Computed values

Task: estimate the PBEsol result for the (100) surface of Nb2Se (space group C2/m) (20.8 Å film).
Answer: density of states within about 0.2 eV of the Fermi energy 0.575 states/eV per atom

Q: What does r2SCAN give for a (10-10) slab of RuRh2Pd (space group R-3m) (slab thickness = 7.7 Å)?
A: The density of states within about 0.2 eV of the Fermi energy is 1.358 states/eV per atom.